DFT results

| formula | space group | system | functional | remark | engineering strain at the peak of the tensile stress–strain curve [%] |
|---|---|---|---|---|---|
| tungsten | Im3̄m | tensile loading in the [210] direction, uniaxial stress state | r²SCAN | not checked against measurements | 12.5 |
| titanium nitride | Fm3̄m | tensile loading in the [221] direction, uniaxial stress state | PBEsol | not checked against measurements; in r2SCAN an instability sets in before the peak | 32.5 |
| Ir | Fm-3m | in tension along [211], other stresses relaxed | r²SCAN | not checked against measurements; in r2SCAN an instability sets in before the peak | 12.5 |
| gallium arsenide | F4̄3m | tensile loading in the [210] direction, uniaxial stress state | PBEsol | not checked against measurements | 21 |
| nickel monoaluminide | Pm3̄m | tensile loading in the [110] direction, uniaxial stress state | PBEsol | not checked against measurements; in r2SCAN an instability sets in before the peak | 20 |
| silicon | Fd3̄m | tensile loading in the [221] direction, uniaxial stress state | r²SCAN | not checked against measurements | 22.5 |
| indium phosphide | F4̄3m | tensile loading in the [221] direction, uniaxial stress state | RPBE | not checked against measurements | 17.5 |
| LiNbO3 | R3c | LiNbO3-type structure, in tension along [10-10], other stresses relaxed | r²SCAN | not checked against measurements; the functionals may not fail in the same way | 8.8 |
| indium antimonide | F4̄3m | tensile loading in the [110] direction, uniaxial stress state | r²SCAN | not checked against measurements | 22.5 |
| molybdenum disilicide | I4/mmm | C11b crystal, stretched in the [101] direction, cell otherwise free to relax | RPBE | not checked against measurements; in r2SCAN an instability sets in before the peak | 15 |
| indium arsenide | F4̄3m | tensile loading in the [110] direction, uniaxial stress state | RPBE | not checked against measurements | 27.5 |
| silicon nitride | P6₃/m | β-Si₃N₄-type phase, tensile loading in the [21̄1̄3] direction, all other stresses zero | RPBE | not checked against measurements | 19.4 |